Zr in contact with InAs(100) by r2SCAN with HSE06 band edges (remark: this method failed a lab check: a barrier's change between two contacts on one III–V crystal; this method failed a lab check: a barrier's change between two nitrides or other such compounds on Si or Ge) → n-type Schottky barrier height -0.43 eV, p-type Schottky barrier height 0.68 eV
Fm-3m MgO(100) on P63/mmc Ru(10-10) by r2SCAN+rVV10 (remark: an idealized interface; this method failed its lab check) → inverse interface capacitance with both electronic and lattice screening -1.3 m²/F, interface contribution to EOT (relaxed ions) -0.5 Å
bcc Cr(100) grown on trigonal Te(10-10) by r2SCAN+rVV10 → minimum distance across the interface d_min 2.64 Å, interface dipole -0.69 eV
orthorhombic V2B3(010) grown on hexagonal MoTe2(0001) by r2SCAN+rVV10 (remark: this method failed a lab check: work of separation) → interface separation energy 1.72 J/m²